The O atom (of those within 4 Å) whose 1s level changes most at an O vacancy (charge +2) in a-InGaZnO₄ (cooling rate 3 K/ps) was studied in r2SCAN with a full core hole (remark: such values missed their lab check; a learned potential made the glass; some sites aren't minima in HSE06; some sites include a lasting rearrangement of the glass), where its onset energy E_onset of the O K absorption edge at 0.25 Mb (average of the 3 sites with a first coordination shell of 3 In, 1 eV broadening, calibrated against the measured ZnO peak) equals 530.70 eV, its photon energy at which the O K-edge absorption cross-section rises to 0.25 Mb (mean of the 3 sites where the absorber is bonded to 1 In, 2 Ga and 1 Zn, 1 eV broadening, calibrated on the experimental ZnO peak) equals 532.32 eV, its photon energy at which the O K-edge absorption cross-section rises to 0.25 Mb (mean of the 4 sites where the absorber is bonded to 1 In, 1 Ga and 1 Zn, 1 eV broadening, calibrated on the experimental ZnO peak) equals 531.80 eV, its photon energy at which the O K-edge absorption cross-section rises to 0.25 Mb (mean of the 4 sites where the absorber is bonded to 1 In, 1 Ga and 2 Zn, 1 eV broadening, calibrated on the experimental ZnO peak) equals 532.07 eV, its 38-site mean of the normalised first moment M_1/M_0 of the O K-edge XAS (528–548 eV integration window, 1 eV broadening, calibrated against the measured ZnO peak) equals 538.49 eV and its lowest O K-edge XAS centroid among 38 sites (528–548 eV window, 1 eV broadening, aligned to the experimental peak of ZnO) equals 537.81 eV.